{"compound": "4H-SiC", "system": "Te_C center, 1×10²⁰ cm⁻³ defects of charge +2 on quasi-cubic C sites of the 4H lattice, mean over crystal directions, ignoring scattering by free carriers", "method": "r2SCAN + T-matrix and Boltzmann transport", "remark": "this method missed its lab check on dopants that give free carriers; the defect's scattering is probably a little low", "phonon thermal conductivity at 300 K with mean free paths limited to 20 nm by boundary scattering [W/m·K]": 23.6, "phonon thermal conductivity at 300 K with mean free paths limited to 100 nm by boundary scattering [W/m·K]": 47.6, "phonon thermal conductivity at 300 K with mean free paths limited to 1000 nm by boundary scattering [W/m·K]": 74.3}
{"compound": "ZnInGaO4", "space_group": "R3m", "system": "B_Ga center, ordered approximant, charge state q = +2, with B off-centering, 1 x 10^20 defects per cm³, electron–phonon scattering not included, orientational average", "method": "HSE06 (partly with r2SCAN force constants) + T-matrix and Boltzmann transport", "remark": "the same calculation in r2SCAN missed its lab check on dopants that give free carriers; the defect's scattering is probably a little low; the real, disordered material conducts heat much less well", "phonon thermal conductivity at 300 K with mean free paths limited to 20 nm by boundary scattering [W/m·K]": 4.41, "phonon thermal conductivity at 300 K with mean free paths limited to 100 nm by boundary scattering [W/m·K]": 6.85, "phonon thermal conductivity at 300 K with mean free paths limited to 1000 nm by boundary scattering [W/m·K]": 10.8}
{"compound": "beta-Ga2O3", "space_group": "C2/m", "system": "Mg on Ga's site, octahedral Ga site, charge -1, no free-carrier scattering, 1e20 defects/cm³, averaged over directions", "method": "HSE06 (partly with r2SCAN force constants) + T-matrix and Boltzmann transport", "remark": "the same calculation in r2SCAN missed its lab check on dopants that give free carriers; the defect's scattering is probably a little low", "phonon thermal conductivity at 300 K with mean free paths limited to 20 nm by boundary scattering [W/m·K]": 5.40, "phonon thermal conductivity at 300 K with mean free paths limited to 100 nm by boundary scattering [W/m·K]": 8.64, "phonon thermal conductivity at 300 K with mean free paths limited to 1000 nm by boundary scattering [W/m·K]": 13.0}
{"compound": "diamond cubic Si", "space_group": "Fd-3m", "system": "N_Si center, off-centre N configuration, q = -1, n_def = 1 × 10^20 cm^-3, phonon–electron scattering omitted", "method": "r2SCAN + T-matrix and Boltzmann transport", "remark": "this method missed its lab check on dopants that give free carriers", "lattice thermal conductivity at 300 K with defect scattering from the mass difference only [W/m·K]": 149, "lattice thermal conductivity at 300 K with defect scattering from force-constant changes only [W/m·K]": 68.6}